## SrSbO3 in P21/c
r2SCAN with independent particles and HSE06's gap results
IPA optical dielectric constant: 5.07
spread in the absorption edge across light polarizations: 0.02 eV
photovoltaic efficiency limit for an absorber thickness of 500 nm: 4.0 %
α(589 nm): 0.00 per μm

## CdGaPS in R3m
an independent-particle absorption spectrum (r2SCAN, shifted to HSE06's gap) results
IPA optical dielectric constant: 7.11
Δn(ω→0) in the IPA: 0.011
static refractive index in the independent-particle approximation: 2.67
spread in the absorption edge across light polarizations: 0.29 eV
computed offset of the absorption edge above Eg: 0.06 eV

## SrGaSbO in R3m
r2SCAN with independent particles and r2SCAN's gap results
IPA optical dielectric constant: 8.47
spread in the absorption edge across light polarizations: 1.46 eV

## HfZrO4 in P21/c
r2SCAN with independent particles and HSE06's gap results
IPA optical dielectric constant: 4.17
V-number: 39.1
spread in the absorption edge across light polarizations: 0.13 eV
α(589 nm): 0.00 per μm

## K₁₆Si₇O₁₂ in P-43n
r2SCAN with independent particles and HSE06's gap results
IPA optical dielectric constant: 3.71
V-number: 10.7
spread in the absorption edge across light polarizations: 0.00 eV
α(589 nm): 0.00 per μm

## AsSeI in Pmn21, gap: own, wavelength: 589, thickness: 500
r2SCAN with independent particles and r2SCAN's gap results
IPA optical dielectric constant: 12.76

## BiSI in P3m1
r2SCAN+rVV10 with independent particles and r2SCAN+rVV10's gap results
IPA optical dielectric constant: 9.61
spread in the absorption edge across light polarizations: 0.00 eV

## LuAuO₂ in R-3m, gap: HSE06, wavelength: 589, thickness: 500
r2SCAN+rVV10 with independent particles and HSE06's gap results
IPA optical dielectric constant: 5.44